Crystal	Symmetry	Theory	me* [m₀]
ordered Ba0.25Sr0.75Te	P4/mmm, No. 123	TASK	0.39